Relaxed structures from a DFT study of an adlayer of CO on Al/Cu-terminated η2-CuAl(001) (axes b < c < a)

They can include metastable forms and reference structures, such as a clean host or a free molecule. Learned potentials proposed many of the starting structures, and made any amorphous part.

A slab (Al60C18Cu55O18), relaxed in rev-vdW-DF2 with the first 80 atoms held:
151
Lattice="11.861 0 0 -5.7262 10.3872 0 0 0 30" pbc="T T F"
Al 3.222 1.439 6
Cu 5.719 1.651 6.026
Al -0.295 3.516 6
Cu 2.202 3.728 6.026
Al 8.048 5.594 6
Cu -1.315 5.806 6.026
Al 4.531 7.671 6
Cu 7.028 7.883 6.026
Al 1.013 9.749 6
Cu 3.511 9.961 6.026
Al 8.217 1.863 6.053
Al 4.699 3.94 6.053
Al 1.182 6.018 6.053
Al -2.335 8.095 6.053
Al 6.008 10.173 6.053
Cu 1.074 1.818 7.314
Cu 9.417 3.895 7.314
Cu 5.9 5.973 7.314
Cu 2.382 8.05 7.314
Cu -1.135 10.128 7.314
Cu 10.333 1.429 7.399
Cu 6.815 3.507 7.399
Cu 3.298 5.584 7.399
Cu -0.219 7.662 7.399
Cu -3.737 9.739 7.399
Al 5.745 1.694 8.638
Al 2.228 3.772 8.638
Al -1.29 5.849 8.638
Al 7.054 7.926 8.638
Al 3.536 10.004 8.638
Al 2.954 0.985 8.86
Al -0.563 3.063 8.86
Al 7.78 5.14 8.86
Al 4.263 7.217 8.86
Al 0.745 9.295 8.86
Al 0.163 0.276 9.083
Al 8.507 2.353 9.083
Al 4.989 4.431 9.083
Al 1.472 6.508 9.083
Al -2.046 8.586 9.083
Cu 7.436 0.541 10.321
Cu 3.919 2.618 10.321
Cu 0.401 4.696 10.321
Cu -3.116 6.773 10.321
Cu 5.227 8.851 10.321
Cu 4.834 0.152 10.406
Cu 1.317 2.229 10.406
Cu -2.201 4.307 10.406
Cu 6.143 6.384 10.406
Cu 2.625 8.462 10.406
Al 9.552 0.107 11.668
Cu 0.189 0.319 11.694
Al 2.686 0.531 11.72
Al 6.035 2.185 11.668
Cu 8.532 2.397 11.694
Al -0.832 2.608 11.72
Al 2.517 4.262 11.668
Cu 5.015 4.474 11.694
Al 7.512 4.686 11.72
Al -1 6.34 11.668
Cu 1.497 6.551 11.694
Al 3.995 6.763 11.72
Al -4.518 8.417 11.668
Cu -2.02 8.629 11.694
Al 0.477 8.841 11.72
Cu 7.404 0.486 12.982
Cu 3.886 2.564 12.982
Cu 0.369 4.641 12.982
Cu -3.148 6.718 12.982
Cu 5.195 8.796 12.982
Cu 4.802 0.097 13.067
Cu 1.284 2.175 13.067
Cu -2.233 4.252 13.067
Cu 6.111 6.33 13.067
Cu 2.593 8.407 13.067
Al 0.214 0.362 14.305
Al 8.557 2.44 14.305
Al 5.04 4.517 14.305
Al 1.523 6.595 14.305
Al -1.995 8.672 14.305
Al -1.314 5.862 14.538
Al 3.544 10.073 14.493
Al 5.787 1.748 14.586
Al 2.281 3.805 14.578
Al 7.118 7.892 14.562
Al -0.55 3.056 14.72
Al 4.279 7.214 14.738
Al 0.791 9.371 14.733
Al 2.96 1.043 14.765
Al 7.806 5.174 14.842
Cu -0.264 7.535 15.824
Cu 0.553 4.964 15.935
Cu 10.245 1.291 16.014
Cu 5.457 9.206 15.964
Cu -3.773 9.591 15.989
Cu 7.665 0.809 16.136
Cu 4.076 3.01 16.133
Cu 6.719 3.391 16.131
Cu -2.84 7.091 16.07
Cu 3.082 5.555 16.151
Al 0.581 0.97 17.187
Cu 3.121 1.016 17.317
Cu 4.474 7.371 17.282
Al 8.808 2.86 17.368
Cu -0.582 3.25 17.378
Al 7.023 7.073 17.412
Al -1.4 9.21 17.441
Al 3.449 9.775 17.413
Al 5.721 1.339 17.468
Al 2.049 7.354 17.53
Al -1.437 5.631 17.565
C 6.794 9.071 17.617
Al 4.986 4.755 17.665
C 0.127 7.843 17.746
Al 1.537 4.516 18.087
C 3.803 2.954 18.202
C -2.884 7.247 18.207
Cu 7.376 4.734 18.28
Cu 1.012 9.604 18.394
O -0.253 6.73 18.509
O -5.306 9.978 18.508
O -2.394 8.372 18.707
O 2.671 3.382 18.841
C 4.875 2.334 19.027
C 5.153 7.493 19.038
C 2.66 0.646 19.141
C -0.221 2.564 19.061
C -3.08 6.064 19.088
C 8.764 2.406 19.337
C 4.026 10.102 19.319
C 2.276 7.427 19.602
C 4.143 5.083 19.682
C 0.851 5.002 19.996
O -0.101 2.14 20.137
C 6.874 4.342 20.091
O 5.538 7.633 20.119
C 1.018 10.258 20.149
O 4.926 2.28 20.25
O 2.598 0.522 20.272
O -2.735 5.995 20.266
O 8.858 2.343 20.482
O 4.161 10.153 20.456
O 2.443 7.59 20.727
O 4.033 5.118 20.819
O 0.529 5.206 21.067
O 6.857 0.161 21.245
O 6.829 4.419 21.228
C -1.162 8.179 21.589
O -2.052 8.398 22.256
C -5.152 9.839 22.539
O 0.973 0.218 23.275
